Simulation summary

| crystal | case | theory | remark | result |
|---|---|---|---|---|
| homogeneous gas-phase protolytic reaction between WOCl4 and CH3OH producing WO(CH3O)Cl3 and HCl | - | PBE0-D3(BJ)//ωB97X-D3(BJ) | the same calculation in ωB97M-V missed its lab check on transition metals' reaction enthalpies | ΔrH(298 K) -30.1 kJ mol⁻¹ |
| the gas-phase ligand exchange MoH2Cp2 + AlCl3 → MoH2CpCl + AlCpCl2 | - | PW6B95-D3(BJ)//ωB97X-D3(BJ) | not checked against measurements | ΔrH(298 K) 171.6 kJ mol⁻¹ |
| gas-phase reaction CH3NCH2 → CH2N + CH3 | - | ωB97M(2)//PBE0-D3(BJ) | - | ΔrH(298 K) 309.4 kJ mol⁻¹ |
| the gas-phase reaction MoH2Cp2 + Si(NH2)4 → MoH(NH2)Cp2 + SiH(NH2)3 | second reactant: a molecular model of an amino group; surface modeled: silicon nitride | ωB97M-V//ωB97X-D3(BJ) | not checked against measurements | ΔrH(298 K) 141.7 kJ mol⁻¹; molar Gibbs energy change on reaction at 100 °C and a pressure of 1 bar 131.8 kJ mol⁻¹; molar Gibbs energy change on reaction at 200 °C and a pressure of 1 bar 129.3 kJ mol⁻¹; molar Gibbs energy change on reaction at 300 °C and a pressure of 1 bar 126.8 kJ mol⁻¹; molar Gibbs energy change on reaction at 400 °C and a pressure of 1 bar 124.3 kJ mol⁻¹ |
| the gas-phase reaction Al(iPr-amd)I2 → AlHI2 + CH3CH(CH3)NC(CH3)NC(CH3)CH3 | iPr-amd: N,N'-diisopropylacetamidinate | RPBE//PBE0-D3(BJ) | not checked against measurements | ΔrH(298 K) 234.0 kJ mol⁻¹ |
| gas-phase reaction In(NHMe)3 → InH(NHMe)2 + HN=CH2 | - | PBE0-D3(BJ) | not checked against measurements | ΔH_rxn at 298 K 103.4 kJ mol⁻¹; molar reaction entropy Δ_rS_m at 298 K and 1 bar 166 J/(mol K) |
| homogeneous gas-phase protolytic reaction between BCl3 and HN(CH3)2 producing BCl2N(CH3)2 and HCl | - | CCSD(T)//ωB97X-D3(BJ) | - | ΔrH(298 K) -71.3 kJ mol⁻¹ |
| gas-phase reaction SbH2(SH) → SbH + H2S | - | r2SCAN-D4//PBE0-D3(BJ) | not checked against measurements | ΔH_rxn at 298 K 128.9 kJ mol⁻¹ |
| gas-phase reaction WHF5 → WF4 + HF | - | PBE0-D3(BJ) | not checked against measurements | ΔH_rxn at 298 K 102.9 kJ mol⁻¹; molar reaction entropy Δ_rS_m at 298 K and 1 bar 147 J/(mol K) |
| gas-phase reaction SiHCl3 → SiHCl2 + Cl | - | rev-vdW-DF2//PBE0-D3(BJ) | not checked against measurements | ΔrH(298 K) 443.1 kJ mol⁻¹ |
| gas-phase reaction Ru(CH3)Cp(CO)2 → Ru(CH3)(CO)2 + Cp | - | PBE0-D3(BJ) | not checked against measurements | ΔrH(298 K) 405.0 kJ mol⁻¹; ΔrS at 298 K, 1 bar 225 J/(mol K) |
| the gas-phase reaction BH2OC(CF3)(CHC(CF3)(O)) → BOC(CF3)(CHC(CF3)(O)) + H2 | - | CCSD(T)//PBE0-D3(BJ) | not checked against measurements | ΔrH(298 K) 212.5 kJ mol⁻¹ |
| the gas-phase reaction WCl5 + Si(CH3)(OSiH3)3 → W(CH3)Cl4 + SiCl(OSiH3)3 | second reactant: a molecular model of a methyl; surface modeled: a low-k organosilicate | r2SCAN-D4//ωB97X-D3(BJ) | not checked against measurements; strong spin-orbit coupling is left out | ΔrH(298 K) 4.9 kJ mol⁻¹ |
| protolytic ligand substitution of WCl5(g) with HN(CH3)2(g) that produces W(N(CH3)2)Cl4(g) and releases HCl(g) | - | PBE0-D3(BJ)//ωB97X-D3(BJ) | the same calculation in ωB97M-V missed its lab check on transition metals' reaction enthalpies; strong spin-orbit coupling is left out | ΔrH(298 K) -28.2 kJ mol⁻¹ |
| gas-phase abstraction Cu(iPr-amd) + CH3 → Cu(CH3CH(CH3)NC(CH2)NCH(CH3)CH3) + CH4 | iPr-amd: N,N'-diisopropylacetamidinate | ωB97M-V//ωB97X-D3(BJ) | this method missed its lab check on transition metals' reaction enthalpies | ΔrH(298 K) -34.4 kJ mol⁻¹; molar Gibbs energy change on reaction at 100 °C and a pressure of 1 bar -29.0 kJ mol⁻¹; molar Gibbs energy change on reaction at 200 °C and a pressure of 1 bar -27.5 kJ mol⁻¹; molar Gibbs energy change on reaction at 300 °C and a pressure of 1 bar -25.9 kJ mol⁻¹; molar Gibbs energy change on reaction at 400 °C and a pressure of 1 bar -24.3 kJ mol⁻¹ |
| insertion channel of the gas-phase SiF2 + GaF3 reaction leading to Ga(SiF3)F2 | - | PW6B95-D3(BJ)//ωB97X-D3(BJ) | - | ΔrH(298 K) -230.4 kJ mol⁻¹ |